First-principles data

When VTaSe4 (P-6m2) is calculated with PBE+D3(BJ), the a-axis length is 3.375 angstrom and the c-axis lattice parameter is 12.08 angstrom. We ran PBE on CdZn3S4 (No. 156) and found that its a-axis length is 3.922 angstrom, its c-axis lattice parameter is 12.94 angstrom, its density is 4.208 g/cm³, its average distance from each atom to its closest neighbor is 2.376 angstrom and its separation of the closest pair of atoms is 2.345 angstrom. We ran PBE on WGeSi (I4mm) and found that its a-axis length is 3.287 angstrom and its c-axis lattice parameter is 8.084 angstrom. We ran PBE on a Sb(Sn) center in SnSi7 (No. 146) (1 out of 4) and found that its a-axis length is 9.727 angstrom, its c-axis lattice parameter is 5.831 angstrom, its average bond length at the dopant site (4 nearest neighbors) is 2.644 angstrom and its volume change per atom is -0.002 %.